Calculated properties

We ran DFT-PBEsol on monoclinic Ru2MoAl7Co (Cm) and found that its magnetic moment per atom is 0.1 μB/atom.

We ran PET-MAD-S 1.6 (machine-learned potential) on hexagonal Ta4AuC2Bi (P-6m2) and found that its lowest zone-center optical phonon frequency (negative if imaginary) is 33.06 1/cm.

When tetragonal Fe5Co4Pt (P4/mmm) (+3.6% uniaxial strain along [001], other dimensions held) is calculated with PET-OMat-S (machine-learned potential), the strain energy E_s is 11.04 meV atom⁻¹ and the σ (uniaxial, tension positive) is 8.018 GPa.

When trigonal NbMo3Se6Te2 (P3m1) is calculated with mBEEF, the density of electronic states g(E) within roughly 0.4 eV on either side of the Fermi level is 0.282 states/eV per atom.